At the RPBE on rescaled PBEsol geometries level, a step-edge kink (close-packed B step with triangular microfacets) on the (111) facet of Cu (Fm-3m, No. 225) (non-reconstructed (13 15 7) vicinal model, 8.8 Å between kinks, 7.3 Å terraces) (remark: the same calculation in r2SCAN+rVV10 missed its lab check; not converged with the slab's thickness or the k-mesh) shows a mean thermal kink spacing x0 (independent-kink estimate, 25 °C) of 9.6 nm.